{"compound": "Ga2Si2O7", "space_group": "P21/c", "method": "a fit to the RPA's screening (on r2SCAN's bands)", "inverse range of the screening [Å⁻¹]": 1.43}
{"compound": "Ga1 Ir1 Li1 Mg1", "space_group": "F-43m, no. 216", "system": "neutral vacancy on the Mg sublattice, Mg-rich", "method": "r2SCAN", "defect formation energy [eV]": 1.0}
{"compound": "delafossite copper aluminum dioxide", "space_group": "R-3m, no. 166", "system": "Ni interstitial", "method": "the study of a defect (r2SCAN, against HSE06's band edges)", "defect's formation energy in mid-gap, under the growth that favours it [eV]": 4.75, "interstitial's formation energy in mid-gap, from its element [eV]": 4.09}
{"compound": "F6 Mn2 Sr1", "space_group": "Pnma, no. 62", "method": "r2SCAN+U", "theoretical band gap [eV]": 4.1}
{"compound": "Sb1 Se1 Te1", "space_group": "C2/m, no. 12", "system": "(20-1) surface", "method": "r2SCAN+rVV10", "ionization potential [eV]": 4.6}
{"compound": "Bi2 Pb3 Se6", "space_group": "R-3m, no. 166", "method": "HSE06", "theoretical band gap [eV]": 0.7}
{"compound": "Np1 O12 Pu6", "space_group": "R-3, no. 148", "method": "r2SCAN", "net moment [μB per atom]": 1.6}
{"compound": "FeAl", "space_group": "P4/mmm", "method": "r2SCAN", "density [g/cm³]": 5.38, "energy above competing phases [meV/atom]": -11, "cohesive energy [eV/atom]": 4.38, "states at Fermi level [per eV per atom]": 0.23, "observed": "FeAl (Pm-3m): density 5.56 g/cm³"}
{"compound": "Al1 Ir3 Sc2", "space_group": "P-3m1, no. 164", "method": "r2SCAN", "density [g/cm³]": 12.42, "energy above competing phases [meV/atom]": 20, "cohesive energy [eV/atom]": 6.59, "states at Fermi level [per eV per atom]": 0.02}
{"compound": "Lu2MnCo2", "space_group": "Immm", "method": "r2SCAN", "largest atomic moment [μB]": 3.55, "magnetisation [T]": 0.00, "size of the spin polarisation at Fermi level [%]": 0.00, "lead of parallel spins over the best other order [meV per magnetic atom]": -23}
{"compound": "Ga2 Ge1 N4 Zn1", "space_group": "I-42m, no. 121", "system": "neutral vacancy on the N sublattice", "method": "r2SCAN", "change of the net moment by a vacancy [μB]": 1}
{"compound": "Ge3 La5 N1", "space_group": "P63/mcm, no. 193", "system": "(10-12) surface", "method": "r2SCAN+rVV10", "work function [eV]": 2.4}
{"compound": "Bi1 Ga2 Se4", "space_group": "P4/nnc, no. 126", "method": "G0W0 from r2SCAN (with r2SCAN's spin-orbit coupling added)", "theoretical least direct gap by G0W0 with spin-orbit coupling [eV]": 2.54, "theoretical excess of the least direct gap over the band gap by G0W0 with spin-orbit coupling [eV]": 0.14}
{"compound": "scheelite-type barium molybdate(VI)", "method": "r2SCAN", "density [g/cm³]": 4.90, "energy above competing phases [meV/atom]": -114, "cohesive energy [eV/atom]": 5.91, "observed": "density 4.975 g/cm³ (298 K)"}
{"compound": "As1 Dy3 Se2", "space_group": "Immm, no. 71", "method": "r2SCAN+rVV10", "energy of formation [eV per atom]": -2.0}
{"compound": "Ca1 N6 Ti4", "space_group": "Cmcm, no. 63", "method": "r2SCANh", "theoretical band gap [eV]": 1.1}
{"compound": "Ce2CdSb4", "space_group": "P-4m2", "system": "(102) surface", "method": "r2SCAN+rVV10", "surface energy [J/m²]": 0.9}
{"compound": "CaPbSe2", "space_group": "P4/mmm", "method": "r2SCAN+rVV10", "density [g/cm³]": 6.09, "energy above competing phases [meV/atom]": 16, "cohesive energy [eV/atom]": 4.17}
{"compound": "hexagonal WC", "space_group": "P-6m2", "method": "r2SCAN", "net moment [μB per atom]": 0.0}
{"compound": "Ho2 Ir2 Zn1", "space_group": "Immm, no. 71", "system": "(112) surface", "method": "r2SCAN", "surface energy [J/m²]": 1.4}
{"compound": "Ba1 O18 V13", "space_group": "P1, no. 1", "method": "r2SCAN+U", "density [g/cm³]": 5.22, "energy above competing phases [meV/atom]": 2}
{"compound": "Ag2 Ge1 Hg1 S4", "space_group": "Pc, no. 7", "system": "(100) surface", "method": "r2SCAN+rVV10", "surface energy [J/m²]": 0.5}
{"compound": "Hf48PN15", "space_group": "R-3", "system": "no spin", "method": "r2SCAN", "theoretical band gap [eV]": 0.0}
{"compound": "Ca1 Ni4 O6", "space_group": "Cmcm, no. 63", "method": "r2SCAN", "net moment [μB per atom]": 0.0}
{"compound": "Co3 Mn2 Si1", "space_group": "Cmmm, no. 65", "method": "r2SCAN", "energy of the cheapest swap of two unlike atoms [eV]": -0.39}
{"compound": "Bi2 Hg1 Sn1", "space_group": "Pmmn, no. 59", "system": "(010) surface", "method": "r2SCAN+rVV10", "surface energy [J/m²]": 0.5}
{"compound": "Sn2 Te3", "space_group": "Pnma, no. 62", "method": "r2SCAN", "shear modulus [GPa]": 8, "Young's modulus [GPa]": 20}
{"compound": "Sr2LuBiO6", "space_group": "P21/c", "method": "HSE06", "theoretical least direct gap [eV]": 3.97}
{"compound": "glaserite-type K3ScV2O8", "method": "r2SCAN", "density [g/cm³]": 3.07, "energy above competing phases [meV/atom]": -32, "cohesive energy [eV/atom]": 5.53}
{"compound": "Ge1 Mn1 Zr1", "space_group": "Pnma, no. 62", "method": "r2SCAN", "energy of formation [eV per atom]": -0.7}
{"compound": "In5 Li1 O8", "space_group": "F-43m, no. 216", "system": "(210) surface", "method": "r2SCAN+rVV10", "surface energy [J/m²]": 1.3}
{"compound": "B16 O48 Sn1 Sr7 Zr8", "space_group": "R-3, no. 148", "method": "r2SCAN0", "theoretical band gap [eV]": 6.2}